Simulation summary

Nb5Si3 in P63/mcm, neutral H interstitial, 32-atom cell, Si-rich by DFT-PBE => formation energy -0.71 eV
4H-Ge, point defect V_{Ge}[0] (site 2 of 2), 32-atom simulation cell, with respect to the elemental phases by GFN1-xTB (tight binding) => formation energy 0.78 eV
PbBaS2O8 in Pmc21, point defect V_{O}[0] (site 6 of 6), 24-atom simulation cell, with respect to the elemental phases by optB86b-vdW (remark: doubtful: it includes the strain energy of another functional's geometry) => formation energy 2.83 eV
Al2PAs in R3m, neutral H interstitial, 28-atom cell, from the pure elements by DFT (LDA) (remark: doubtful: it includes the strain energy of another functional's geometry) => formation energy 1.61 eV
TiZrBa2O6 in Fm-3m, point defect V_{Ba}[0], 40-atom simulation cell, with respect to the elemental phases by DFT-PBE => formation energy 8.33 eV
open-framework Si (Si24), point defect V_{Si}[0] (site 2 of 3), 36-atom simulation cell, with respect to the elemental phases by DFT (r2SCAN) => formation energy 4.23 eV
SnSiO4 in Cmmm, point defect V_{Sn}[0], 24-atom simulation cell, with respect to the elemental phases by WC (remark: doubtful: it includes the strain energy of another functional's geometry) => formation energy 8.56 eV
SnSi4 in Cm, neutral Si vacancy (site 7 of 8), 30-atom cell, Si-rich by DFT-PBE (remark: doubtful: it includes the strain energy of another functional's geometry) => formation energy 1.22 eV
AlCu2Ag2 in I4mm, point defect V_{Cu}[0] (8-fold site), 25-atom simulation cell, with respect to the elemental phases by LAK (remark: doubtful: it includes the strain energy of another functional's geometry) => formation energy 0.07 eV
NbTaO5 in C2/m, point defect V_{Nb}[0], 28-atom simulation cell, with respect to the elemental phases by LAK (remark: doubtful: it includes the strain energy of another functional's geometry) => formation energy 13.10 eV
InAs in P3m1, point defect Li_{i}[0], 36-atom simulation cell, with respect to the elemental phases by SevenNet-l3i5+D3(BJ) (machine-learned potential) => formation energy -0.62 eV
CdI2-type PtSe2, point defect V_{Pt}[0], 27-atom host supercell, Pt-rich regime by TPSS (remark: doubtful: it includes the strain energy of another functional's geometry) => formation energy 1.80 eV